DFT results

Crystal, Symmetry, Theory, Remark, Magnetization M [μ_B/atom]
CaNi2Zn3, P6/mmm, DFT-r2SCAN, -, 0.00
FeNiSb4, P2/m, DFT-r2SCAN, -, 0.00
Rb2AgNbSe4, Fddd, r²SCAN+rVV10, -, 0.00
Ba15MoP48, P1, r²SCANh, the magnetic order is undecided, 0.03
NaBa4Sb3O12, Im-3m, r²SCAN+rVV10, -, 0.00
MnIn3Al8Sb12, P1, r²SCAN+rVV10, -, 0.17
Ag3AuS2, R-3m, DFT-r2SCAN, -, 0.00
Ag16InGa8Al7Te32, I-4, r²SCAN+rVV10, -, 0.00
Tl3YS3, P2_1/m, r²SCAN+rVV10, -, 0.00
DyScTe, P4/nmm, DFT-r2SCAN, 4f moments left out; the magnetic order is undecided, 0.00
V72MnGe23N24, Fmm2, DFT-PBEsol, -, 0.00
MgInAlTe4, I-4, DFT-HSE06, -, 0.00
Pb16O15Te, Cm, HSE06+D3, -, 0.00
CrSi2-type vanadium digermanide, -, DFT-r2SCAN, -, 0.14
MnCu3, Pm-3m, DFT-r2SCAN, -, 0.00
zinc blende ZnPo, -, B3LYP, -, 0.00